Computed values

When tetragonal Al3CuPr in I4mm, No. 107 is calculated with DFT (r2SCAN), the reflectivity (450 nm) is 58 %, the reflectivity (550 nm) is 58 %, the reflectivity (633 nm) is 57 % and the reflectivity (650 nm) is 57 %.
When cubic IrFeHfSc in F-43m, No. 216 is calculated with DFT (r2SCAN), the reflectivity (450 nm) is 48 %, the reflectivity (550 nm) is 47 %, the reflectivity (633 nm) is 46 % and the reflectivity (650 nm) is 46 %.
We ran DFT (r2SCAN) on orthorhombic Zr6ZnN4 in Cmcm, No. 63 and found that its reflectivity (450 nm) is 51 %, its reflectivity (550 nm) is 54 %, its reflectivity (633 nm) is 57 % and its reflectivity (650 nm) is 58 %.
When orthorhombic Al4RuCa in Pmma, No. 51 is calculated with DFT (r2SCAN), the reflectivity (450 nm) is 50 %, the reflectivity (550 nm) is 51 %, the reflectivity (633 nm) is 45 % and the reflectivity (650 nm) is 44 %.
We ran DFT (r2SCAN) on tetragonal Ga12MgSc3 in P4/mmm, No. 123 and found that its reflectivity (450 nm) is 74 %, its reflectivity (550 nm) is 74 %, its reflectivity (633 nm) is 73 % and its reflectivity (650 nm) is 73 %.
When orthorhombic Cu4Hf2YSi4 in Immm, No. 71 is calculated with DFT (r2SCAN), the reflectivity (450 nm) is 50 %, the reflectivity (550 nm) is 50 %, the reflectivity (633 nm) is 53 % and the reflectivity (650 nm) is 53 %.
When TiMnPt2 in P4/mmm is calculated with DFT (r2SCAN), the reflectivity (450 nm) is 60 %, the reflectivity (550 nm) is 63 %, the reflectivity (633 nm) is 62 % and the reflectivity (650 nm) is 62 %.
We ran DFT (r2SCAN) on orthorhombic GaZn5Ir2 in Immm, No. 71 and found that its reflectivity (450 nm) is 43 %, its reflectivity (550 nm) is 49 %, its reflectivity (633 nm) is 52 % and its reflectivity (650 nm) is 53 %.
We ran DFT (r2SCAN) on monoclinic Pt3PdTa in C2/c, No. 15 and found that its reflectivity (450 nm) is 54 %, its reflectivity (550 nm) is 53 %, its reflectivity (633 nm) is 55 % and its reflectivity (650 nm) is 55 %.
We ran r2SCAN+rVV10 on AgGeTe2 in Pmn21 and found that its reflectivity (450 nm) is 35 %, its reflectivity (550 nm) is 37 %, its reflectivity (633 nm) is 38 % and its reflectivity (650 nm) is 38 %.
We ran DFT (r2SCAN) on Nb2WRh9 in P4/mmm and found that its reflectivity (450 nm) is 69 %, its reflectivity (550 nm) is 66 %, its reflectivity (633 nm) is 63 % and its reflectivity (650 nm) is 64 %.
When tetragonal ordered Zr0.5Ti1.5Fe in P4/mmm, No. 123 is calculated with DFT (r2SCAN), the reflectivity (450 nm) is 52 %, the reflectivity (550 nm) is 54 %, the reflectivity (633 nm) is 58 % and the reflectivity (650 nm) is 58 %.
We ran DFT (r2SCAN) on hexagonal Fe6NbGe6 in P6/mmm, No. 191 and found that its reflectivity (450 nm) is 53 %, its reflectivity (550 nm) is 52 %, its reflectivity (633 nm) is 54 % and its reflectivity (650 nm) is 54 %.
We ran DFT (r2SCAN) on TiV3Zn2C2 in P3m1 and found that its reflectivity (450 nm) is 50 %, its reflectivity (550 nm) is 52 %, its reflectivity (633 nm) is 53 % and its reflectivity (650 nm) is 53 %.
When hexagonal In3RhSc3Si2 in P-62m, No. 189 is calculated with DFT (r2SCAN), the reflectivity (450 nm) is 54 %, the reflectivity (550 nm) is 47 %, the reflectivity (633 nm) is 48 % and the reflectivity (650 nm) is 48 %.
We ran r2SCAN+rVV10 on tetragonal YSbOSe2 in P4/nmm, No. 129 and found that its reflectivity (450 nm) is 41 %, its reflectivity (550 nm) is 45 %, its reflectivity (633 nm) is 55 % and its reflectivity (650 nm) is 56 %.
When tetragonal AlZnCu2Se4 in I-42m, No. 121 is calculated with DFT (r2SCAN), the reflectivity (450 nm) is 18 %, the reflectivity (550 nm) is 13 %, the reflectivity (633 nm) is 12 % and the reflectivity (650 nm) is 12 %.
We ran DFT (r2SCAN) on MgPd2In4 in R-3m and found that its reflectivity (450 nm) is 67 %, its reflectivity (550 nm) is 67 %, its reflectivity (633 nm) is 80 % and its reflectivity (650 nm) is 81 %.
When orthorhombic Al6InCu6 in Immm, No. 71 is calculated with DFT (r2SCAN), the reflectivity (450 nm) is 74 %, the reflectivity (550 nm) is 73 %, the reflectivity (633 nm) is 71 % and the reflectivity (650 nm) is 71 %.
When orthorhombic AuP3 in Pmmn, No. 59 is calculated with DFT (r2SCAN), the reflectivity (450 nm) is 45 %, the reflectivity (550 nm) is 41 %, the reflectivity (633 nm) is 39 % and the reflectivity (650 nm) is 38 %.
We ran DFT (r2SCAN) on orthorhombic Ni2Lu3Ge3 in Cmcm, No. 63 and found that its reflectivity (450 nm) is 43 %, its reflectivity (550 nm) is 44 %, its reflectivity (633 nm) is 49 % and its reflectivity (650 nm) is 49 %.
We ran DFT (r2SCAN) on ScPdGa in Pnma and found that its reflectivity (450 nm) is 44 %, its reflectivity (550 nm) is 47 %, its reflectivity (633 nm) is 52 % and its reflectivity (650 nm) is 54 %.
When cubic InPdNi4 in F-43m, No. 216 is calculated with DFT (r2SCAN), the reflectivity (450 nm) is 56 %, the reflectivity (550 nm) is 60 %, the reflectivity (633 nm) is 63 % and the reflectivity (650 nm) is 64 %.
When hexagonal ZnAuMg in P-62m, No. 189 is calculated with DFT (r2SCAN), the reflectivity (450 nm) is 83 %, the reflectivity (550 nm) is 83 %, the reflectivity (633 nm) is 83 % and the reflectivity (650 nm) is 83 %.
We ran r2SCAN+rVV10 on monoclinic ScLa2CaSe4 in P2/m, No. 10 and found that its reflectivity (450 nm) is 10 %, its reflectivity (550 nm) is 14 %, its reflectivity (633 nm) is 21 % and its reflectivity (650 nm) is 26 %.
When orthorhombic SnAu3Ba2 in Pmm2, No. 25 is calculated with DFT (r2SCAN), the reflectivity (450 nm) is 47 %, the reflectivity (550 nm) is 39 %, the reflectivity (633 nm) is 45 % and the reflectivity (650 nm) is 46 %.
We ran DFT (r2SCAN) on AgAl6 in R-3m and found that its reflectivity (450 nm) is 87 %, its reflectivity (550 nm) is 87 %, its reflectivity (633 nm) is 86 % and its reflectivity (650 nm) is 86 %.
We ran DFT (r2SCAN) on Y2Co3Ru in P63/mmc and found that its reflectivity (450 nm) is 60 %, its reflectivity (550 nm) is 57 %, its reflectivity (633 nm) is 58 % and its reflectivity (650 nm) is 58 %.
When monoclinic BiSc4Sb2Se in P2/m, No. 10 is calculated with DFT (r2SCAN), the reflectivity (450 nm) is 41 %, the reflectivity (550 nm) is 40 %, the reflectivity (633 nm) is 40 % and the reflectivity (650 nm) is 40 %.
When rhombohedral LuHCl in R-3m, No. 166 is calculated with r2SCAN+rVV10, the reflectivity (450 nm) is 29 %, the reflectivity (550 nm) is 28 %, the reflectivity (633 nm) is 25 % and the reflectivity (650 nm) is 25 %.
When orthorhombic ordered Hf1.5Zr1.5Sn in Pmmm, No. 47 is calculated with DFT (r2SCAN), the reflectivity (450 nm) is 51 %, the reflectivity (550 nm) is 47 %, the reflectivity (633 nm) is 55 % and the reflectivity (650 nm) is 60 %.
When triclinic PtGe2 (platinum digermanide) in P-1, No. 2 is calculated with DFT (r2SCAN), the reflectivity (450 nm) is 52 %, the reflectivity (550 nm) is 53 %, the reflectivity (633 nm) is 54 % and the reflectivity (650 nm) is 54 %.